Ni (Fm-3m), step along [010] on the (100) surface, unreconstructed, one layer high, from the vicinal (301) surface with terraces 5.2 Å wide by GGA-PBEsol (remark: such dipoles came out smaller than the few measured ones) → step dipole per period along the edge (positive values lower the work function) 0.178 D
Ir (Fm-3m), [1-10] step on the (110) surface, no reconstruction, monolayer-high, from the (3 3 -1) vicinal surface with 5.8 Å wide terraces by r²SCAN+rVV10 on rescaled PBEsol geometries (remark: rough, as it depends on the slab's thickness; such dipoles came out smaller than the few measured ones) → step dipole per period along the edge (positive values lower the work function) -0.053 D